Crystal  Space group  System  Method  Lowest optical phonon at the zone centre (negative if imaginary) [cm⁻¹]
Sb2Te3  R-3m  at 1.5 GPa  CHGNet 0.3.0+D3(BJ) (machine-learned potential)  16.60
InGaNAs  Cm, monoclinic  -  MACE-MPA-0+D3(BJ) (machine-learned potential)  29.02
titanium monosilicide  Cmmm, orthorhombic  -1.2% biaxial strain in the (100) plane  DFT (PBEsol)  167.8
In₂Ga₃AlN₆  P3m1, trigonal  -  SevenNet-0+D3(BJ) (machine-learned potential)  56.78
Ge2Si  P3m1  -  r2SCAN meta-GGA  68.03
TaIrO4  P21/c  -  RPBE  -120.2
CuPt-ordered Ga2PAs  R3m  +0.5% uniaxial strain along [11-20]  DFT (PBE)  69.08
SiGe  Cm, monoclinic  -  DFT (PBE)  88.70